Task: estimate the PBEsol+DMFT result for VAu3 [P63/mmc].
Answer: largest lasting moment of a d shell in the paramagnet 3.934 μB and largest instantaneous moment of a d shell 4.071 μB

Task: estimate the HSE12s result for V5Se2S2 [C2/m] ((001) plane strained biaxially by +3.6%).
Answer: calculated band gap 0.00 eV